Within a dielectric-dependent hybrid+SOC, the β-Al0.25In0.25Ga1.5O3/β-AlInxGa1−xO3 (x = 0.5) heterojunction, (001) orientation, at the in-plane lattice constant of β-AlIn0.5Ga0.5O3 (remark: this method failed a lab check: barrier for holes) is found to have a valence band step from β-AlIn0.5Ga0.5O3 to β-Al0.25In0.25Ga1.5O3 of 0.0452 eV.

Zn0.75Mg0.25Se/Ge on Si0.125Ge0.875(110) was studied in HSE06+SOC, where its valence band step from Ge to Zn0.75Mg0.25Se equals -1.72 eV, its computed band gap of Zn0.75Mg0.25Se equals 2.54 eV and its computed band gap of Ge equals 0.676 eV.

Ba0.5Pb0.5SnO3/BaSn0.25Ti0.75O3 on PbSnO3(001) was studied in a dielectric-dependent hybrid+SOC, where its valence band step from BaSn0.25Ti0.75O3 to Ba0.5Pb0.5SnO3 equals 0.0849 eV, its computed band gap of Ba0.5Pb0.5SnO3 equals 3.06 eV and its computed band gap of BaSn0.25Ti0.75O3 equals 3.43 eV.

Within HSE06+SOC, In0.0625Al0.9375N/In0.0625Al0.25Ga0.6875N on GaN(0001) (remark: this method failed a lab check: barrier for holes) is found to have a valence band step from In0.0625Al0.25Ga0.6875N to In0.0625Al0.9375N of -0.369 eV.

β-Al1.5In0.5O3/β-In0.25Ga1.75O3 on β-Ga2O3(−201) was studied in a dielectric-dependent hybrid+SOC (remark: this method failed a lab check: barrier for holes), where its valence band step from β-In0.25Ga1.75O3 to β-Al1.5In0.5O3 equals -0.200 eV.

the ZnS1−xTex (x = 0.3125)/germanium heterojunction, (110) orientation, at the in-plane lattice constant of GaAs was studied in HSE06+SOC, where its valence band step from Ge to ZnS0.6875Te0.3125 equals -1.17 eV, its computed band gap of ZnS0.6875Te0.3125 equals 1.95 eV and its computed band gap of Ge equals 0.711 eV.

GaN/In0.3125Al0.1875Ga0.5N on In0.25Ga0.75N(10−10) was studied in HSE06+SOC (remark: this method failed a lab check: barrier for holes), where its valence band step from In0.3125Al0.1875Ga0.5N to GaN equals 0.0140 eV.

Within HSE06+SOC, the In0.3125Ga0.6875As0.3125Sb0.6875/InxGa1−xSb (x = 0.0625) heterojunction, (001) orientation, at the in-plane lattice constant of InAs is found to have a valence band step from In0.0625Ga0.9375Sb to In0.3125Ga0.6875As0.3125Sb0.6875 of -0.141 eV and a computed band gap of In0.0625Ga0.9375Sb of 0.516 eV.